Computed values

Compound  Space group  Theory  Lattice constant a [Å]  Lattice constant b [Å]  Lattice constant c [Å]  Density [g/cm³]  Mean distance to the nearest neighbour [Å]
Cu₃SbP₂Cl₂  Fmm2  DFT-PBE  6.460  8.544  12.05  4.446  2.327